First-principles data

RPBE on r2SCAN geometries run on Ni2Al3 intermetallic in P-3m1, vacancy-mediated Y diffusion, replacing aluminum, with an aluminum-site vacancy as its partner (remark: not checked against measurements; the host rearranges differently round the pair and the lone vacancy) finished: vacancy–solute binding energy, positive for attraction = 1.92 eV
RPBE on r2SCAN geometries run on RuSi in Pm-3m, Ir migration by the vacancy mechanism, on Si's site, paired with a vacancy of Si (remark: not checked against measurements) finished: vacancy–solute binding energy, positive for attraction = 0.15 eV
RPBE on r2SCAN geometries run on Mo3Al intermetallic in Pm-3n, vacancy-mediated Zr diffusion, replacing molybdenum, with a molybdenum-site vacancy as its partner (remark: not checked against measurements) finished: vacancy–solute binding energy, positive for attraction = 0.66 eV
PBEsol on r2SCAN geometries run on ScAl intermetallic in Pm-3m, vacancy-mediated K diffusion, replacing scandium, with a scandium-site vacancy as its partner (remark: not checked against measurements; may not be converged with the cell's size) finished: vacancy–solute binding energy, positive for attraction = 0.17 eV
PBEsol on r2SCAN geometries run on IrAl intermetallic in Pm-3m, vacancy-mediated Pt diffusion, replacing aluminum, with an aluminum-site vacancy as its partner (remark: not checked against measurements; may not be converged with the cell's size) finished: vacancy–solute binding energy, positive for attraction = -0.25 eV
PBEsol on r2SCAN geometries run on Mo3Si (molybdenum silicide) in Pm-3n, vacancy-mediated Sb diffusion, replacing molybdenum, with a molybdenum-site vacancy as its partner (remark: not checked against measurements) finished: vacancy–solute binding energy, positive for attraction = 1.61 eV
r²SCAN run on NbSi2 (niobium silicide) in P6_222, vacancy-mediated Zn diffusion, replacing silicon, with a silicon-site vacancy as its partner (remark: not checked against measurements) finished: vacancy–solute binding energy, positive for attraction = 0.02 eV